Computed values

Q: What does HSE06 give for neutral bismuth on the silver site (BiAg) (site 2 of 3) in Ba2Ag4Sn3Bi (space group P-4m2, #115) (30-atom simulation cell)?
A: The DOS within ~0.4 eV of EF is 0.353 states/eV per atom.

Task: estimate the PBEsol result for a neutral vacancy on the zirconium sublattice (VZr) in Zr3InB (space group Pm-3m, #221) (35-atom simulation cell).
Answer: DOS within ~0.4 eV of EF 0.610 states/eV per atom

Q: What does r2SCAN+SOC give for a neutral vacancy on the silicon sublattice (VSi) (site 1 of 3) in TiRu6Si5 (space group C2/m, #12) (36-atom simulation cell)?
A: The DOS within ~0.4 eV of EF is 0.203 states/eV per atom.

Task: estimate the r2SCAN result for neutral vanadium on the molybdenum site (site 1 of 3) in TaVMo6 (space group P4/mmm, #123) (32-atom simulation cell).
Answer: DOS within ~0.4 eV of EF 0.520 states/eV per atom

Task: estimate the r2SCAN+SOC result for a neutral vacancy on the platinum sublattice (VPt) in Ru6Pt (space group C2/m, #12) (35-atom simulation cell).
Answer: DOS within ~0.4 eV of EF 1.042 states/eV per atom

Q: What does BLYP give for a neutral Mg vacancy in Mg3Y3RhAgCu (space group P3) (27-atom cell)?
A: The DOS within ~0.4 eV of EF is 0.769 states/eV per atom.

Q: What does BEEF-vdW give for a neutral vacancy on the platinum sublattice (VPt) (next to 8 Pt and 4 Y) in YHfPt6 (space group P4/mmm, #123) (32-atom simulation cell)?
A: The DOS within ~0.4 eV of EF is 0.478 states/eV per atom.

Task: estimate the HSE12s result for a neutral vacancy on the boron sublattice (VB) in Zr2BTe (space group P6_3/mmc, #194) (32-atom simulation cell).
Answer: DOS within ~0.4 eV of EF 0.353 states/eV per atom

Q: What does r2SCAN give for a tungsten substitutional on tantalum (WTa) in TaNbCo3Cu (space group R3m, #160) (1 out of 4)?
A: The DOS within ~0.4 eV of EF is 1.249 states/eV per atom.

Task: estimate the LDA result for a neutral C vacancy (next to 1 C) in Si2C (space group P2/m) (24-atom cell).
Answer: DOS within ~0.4 eV of EF 0.195 states/eV per atom

Task: estimate the HSEsol result for neutral titanium on the antimony site (TiSb) (next to 10 Ti) in Ti10PtSb5 (space group I422, #97) (32-atom simulation cell).
Answer: DOS within ~0.4 eV of EF 0.587 states/eV per atom

Q: What does r2SCAN give for La4Pt3Zn (space group Pmm2, #25)?
A: The DOS within ~0.4 eV of EF is 0.776 states/eV per atom.

Q: What does r2SCAN+SOC give for a hafnium substitutional on yttrium (HfY) (next to 6 S) in Y6Se2S3 (space group C2/m, #12) (1 out of 18)?
A: The DOS within ~0.4 eV of EF is 0.594 states/eV per atom.

Q: What does PBEsol give for neutral gallium on the palladium site (GaPd) in Ca2Pd3Ga (space group R-3m, #166) (24-atom simulation cell)?
A: The DOS within ~0.4 eV of EF is 0.426 states/eV per atom.

Task: estimate the PBEsol result for a gold substitutional on silicon (AuSi) in ZrNi2Si2 (space group I4/mmm, #139) (1 out of 10).
Answer: DOS within ~0.4 eV of EF 0.656 states/eV per atom

Q: What does r2SCAN+rVV10 give for Nb2PtSi2 (space group P4/mbm, #127)?
A: The DOS within ~0.4 eV of EF is 0.520 states/eV per atom.

Task: estimate the HSE06 result for an iron substitutional on platinum (FePt) in TaPtCuZn (space group F-43m, #216) (1 out of 8).
Answer: DOS within ~0.4 eV of EF 0.384 states/eV per atom

Q: What does r2SCAN+SOC give for TiNi2Sn (space group Fm-3m)?
A: The DOS within ~0.4 eV of EF is 0.615 states/eV per atom.

Q: What does SCAN give for an arsenic substitutional on silicon (AsSi) (next to 2 Nb, 4 Pd and 3 Ti) in TiNbPd2Si2 (space group Pmn2_1, #31) (doped with 12.5% arsenic) (remark: doubtful: the average over energy may be far from the value at the Fermi level itself, and can even change the other way)?
A: The DOS within ~0.4 eV of EF is 0.547 states/eV per atom.

Task: estimate the LDA result for Fe4CoPt (space group P2/m).
Answer: DOS within ~0.4 eV of EF 0.960 states/eV per atom, spin polarisation in the vicinity of the Fermi level -54.84 % and maximum spin magnetic moment on a single atom 2.629 μ_B

Task: estimate the r2SCAN result for a neutral Ni vacancy (site 1 of 2) in MnNi6Zn (space group P4/mmm) (32-atom cell).
Answer: DOS within ~0.4 eV of EF 0.744 states/eV per atom, spin polarisation in the vicinity of the Fermi level -45.21 %, cell spin magnetic moment 26.54 μ_B and maximum spin magnetic moment on a single atom 3.659 μ_B

Q: What does HSE06 give for neutral platinum on the bismuth site (PtBi) in BaPtBi (space group P-6m2, #187) (24-atom simulation cell)?
A: The DOS within ~0.4 eV of EF is 0.517 states/eV per atom.

Task: estimate the PBEsol result for a cadmium substitutional on gold (CdAu) in AuCr4GaS8 (space group F-43m, #216) (1 out of 4) (remark: not the ground state).
Answer: DOS within ~0.4 eV of EF 0.123 states/eV per atom, cell spin magnetic moment 47 μ_B and maximum spin magnetic moment on a single atom 2.708 μ_B

Q: What does HSE06 give for an osmium substitutional on ruthenium (OsRu) (site 1 of 3) in Sc6Ru5Fe (space group C2/m, #12) (1 out of 10)?
A: The DOS within ~0.4 eV of EF is 0.460 states/eV per atom, the spin polarisation in the vicinity of the Fermi level is -9.67 %, the cell spin magnetic moment is 4.745 μ_B and the maximum spin magnetic moment on a single atom is 3.157 μ_B.

Q: What does HSE06 give for a germanium substitutional on aluminum (GeAl) (site 2 of 3) in CoAl5 (space group P-3m1, #164) (1 out of 20)?
A: The DOS within ~0.4 eV of EF is 0.373 states/eV per atom.

Q: What does HSEsol give for HfZr5C2P2 (space group Amm2)?
A: The DOS within ~0.4 eV of EF is 0.339 states/eV per atom.

Task: estimate the PBEsol result for neutral boron on the aluminum site (BAl) in Nb4AlB (space group P4/mcc, #124) (24-atom simulation cell).
Answer: DOS within ~0.4 eV of EF 0.583 states/eV per atom

Q: What does PBEsol give for In4GaAsSb4 (space group R3m, #160)?
A: The DOS within ~0.4 eV of EF is 0.068 states/eV per atom.

Task: estimate the MS-B86bl result for TiMo3N4 (space group P3m1).
Answer: DOS within ~0.4 eV of EF 0.396 states/eV per atom

Task: estimate the OFR2 result for Y2Pt (space group Pnma).
Answer: DOS within ~0.4 eV of EF 0.942 states/eV per atom

Q: What does LDA give for a chlorine substitutional on boron (ClB) in ScMnFeB2 (space group I-4m2, #119) (doped with 10% chlorine)?
A: The DOS within ~0.4 eV of EF is 0.608 states/eV per atom, the spin polarisation in the vicinity of the Fermi level is 4.56 %, the cell spin magnetic moment is 14.36 μ_B and the maximum spin magnetic moment on a single atom is 1.879 μ_B.

Task: estimate the HSEsol result for a vanadium substitutional on tantalum in TaWMo3 (space group I4mm, #107) (doped with 20% vanadium).
Answer: DOS within ~0.4 eV of EF 0.324 states/eV per atom